{"formula": "gaseous [(LiH)2]⁻", "case": "doublet, rearranged, anion of: lithium hydride dimer", "xc": "ωB97X-D3(BJ)", "remark": "the ion is at best metastable", "least positive lithium partial atomic charge (Hirshfeld) [e]": -0.29, "Hirshfeld charge of the most positive lithium atom [e]": 0.13, "least positive hydrogen partial atomic charge (Hirshfeld) [e]": -0.45, "Hirshfeld charge of the most positive hydrogen atom [e]": -0.38, "lowest Hirshfeld spin population on a single Li atom": 0.03, "highest Hirshfeld atomic spin density on any Li atom": 0.95}